First-principles data

TaW3Se8 [P-6m2], -1% uniaxial strain along [11-20]; HSE06+D3(BJ); near-Fermi-level density of states (DOS, window half-width ≈ 0.4 eV) 0.150 states/eV per atom
NiAgB₂Cl₈ [P3̄m1, trigonal]; MGGAC (remark: doubtful: the average over energy may be far from the value at the Fermi level itself, and can even change the other way); near-Fermi-level density of states (DOS, window half-width ≈ 0.4 eV) 0.232 states/eV per atom
Fe₂CoPt₃ intermetallic [Cmmm, orthorhombic], at 5 GPa; PBEsol; near-Fermi-level density of states (DOS, window half-width ≈ 0.4 eV) 0.926 states/eV per atom; degree of spin polarisation around EF -41.15 %; largest single-site spin moment (m_max) 2.920 Bohr magnetons
PdSn₃ intermetallic [Cmce, orthorhombic], -0.5% biaxial strain in the (001) plane; r2SCAN; near-Fermi-level density of states (DOS, window half-width ≈ 0.4 eV) 0.350 states/eV per atom; strain energy 0.465 meV atom⁻¹; mean in-plane stress σ∥ (positive = tensile) -0.635 GPa
Ti6W5Al [Immm], -1.5% uniaxial strain along [100]; TM; near-Fermi-level density of states (DOS, window half-width ≈ 0.4 eV) 1.144 states/eV per atom
HfNbF6 [I4/mmm]; r2SCAN; near-Fermi-level density of states (DOS, window half-width ≈ 0.4 eV) 0.890 states/eV per atom
Mn6C2O [P42/mnm]; PBEsol; near-Fermi-level density of states (DOS, window half-width ≈ 0.4 eV) 0.908 states/eV per atom; degree of spin polarisation around EF 3.77 %; largest single-site spin moment (m_max) 1.992 Bohr magnetons
Ti₂Pt₃S₃Se₇ [P3m1, trigonal], at 1 GPa; HSE06+D3(BJ); near-Fermi-level density of states (DOS, window half-width ≈ 0.4 eV) 0.123 states/eV per atom
Ti3AlC2 [P63/mmc]; HSE06; near-Fermi-level density of states (DOS, window half-width ≈ 0.4 eV) 0.224 states/eV per atom
Nb₃SnS₅Se₃ [P3m1, trigonal], at 1.5 GPa; HSE06; near-Fermi-level density of states (DOS, window half-width ≈ 0.4 eV) 0.381 states/eV per atom
chromium tungsten oxide CrWO₄ [P1̄, triclinic]; PBEsol; near-Fermi-level density of states (DOS, window half-width ≈ 0.4 eV) 0.219 states/eV per atom; degree of spin polarisation around EF 42.84 %; largest single-site spin moment (m_max) 2.669 Bohr magnetons
Ta3Sc2S6 [R32]; HSE06; near-Fermi-level density of states (DOS, window half-width ≈ 0.4 eV) 0.524 states/eV per atom
La₄Pd₃Rh intermetallic [P1̄, triclinic], P1 order with 50% unlike pairs; r2SCAN; near-Fermi-level density of states (DOS, window half-width ≈ 0.4 eV) 0.684 states/eV per atom; total-energy difference E − E(ordered Cm) -3.230 meV atom⁻¹
YSiGe [P6̄m2, hexagonal], P-6m2 order with 100% unlike pairs; AM05; near-Fermi-level density of states (DOS, window half-width ≈ 0.4 eV) 0.538 states/eV per atom
chromium niobium hafnium nitride Cr₃NbHf₂N₆ [P3m1, trigonal]; r2SCAN; near-Fermi-level density of states (DOS, window half-width ≈ 0.4 eV) 0.278 states/eV per atom; degree of spin polarisation around EF -0.39 %; largest single-site spin moment (m_max) 2.790 Bohr magnetons
Cr6SnSi [R-3]; r2SCAN; near-Fermi-level density of states (DOS, window half-width ≈ 0.4 eV) 0.794 states/eV per atom